First-principles data

## Fe2PtNi [Pmmm, orthorhombic], (001) plane strained biaxially by +1%
EAM (force field) results
energy relative to the unstrained cell: 1.815 meV/atom
mean in-plane stress, positive in tension: 2.468 GPa

## Ba2RuSnO6 [P4/mmm, tetragonal], (001) plane strained biaxially by -1%
MACE-MPA-0 (machine-learned potential) results
energy relative to the unstrained cell: 2.272 meV/atom
mean in-plane stress, positive in tension: -2.649 GPa